First-principles data

With PET-OMat-S (machine-learned potential), we obtain for the (010) surface of BaNCSCl (space group P21/m) (9.1 Å film) a surface formation energy of 0.2 J/m².